First-principles data

InGaZnO$_4$ in the amorphous state, O atom (neighbours Ga at 1.86 Å (which has 4 O), Zn at 1.99 Å (4 O), In at 2.14 Å (6 O); 2.71 Å from the defect) at an O vacancy (charge 0; the missing O was bonded to 3 In and 1 Zn; nearest metals In at 1.5 Å, In at 2.0 Å, In at 2.4 Å, Zn at 2.5 Å and Zn at 3.1 Å), broadening width 1 eV, energies corrected to reproduce the experimental peak in ZnO | LAK with a full core hole on r2SCAN geometries (remark: such values missed their lab check; a learned potential made the glass) | onset of the O K-edge absorption (where the cross-section reaches 0.25 Mb) 531.56 eV | centroid of the O K-edge absorption (over 528 to 548 eV) 538.53 eV | peak energy of the O K-edge absorption (1st of 2 peaks) 534.3 eV | peak energy of the O K-edge absorption (2nd of 2 peaks) 538.3 eV
amorphous SiO2 with 4.1 OH per nm², reaction O-H* + WCl5 → O-WCl4* + HCl at a full inhibitor layer of acetic acid (bound by AcOH + OH* → C2H3O2* + H2O; 3.4 per nm²), 1.45 nm² cell, gas at 10 Pa | transition-state theory on HSE06-D3(BJ)//r2SCAN+rVV10 (remark: not checked against measurements; one patch of a glass that a learned potential made; the slab has a lower form; with estimated vibrations) | log10 of the net rate per site in s⁻¹, ignoring competing reactions (250 °C) -15.0 | log10 of the net rate per site in s⁻¹, ignoring competing reactions (400 °C) -11.7 | log10 of the net rate per site in s⁻¹, ignoring competing reactions (550 °C) -9.6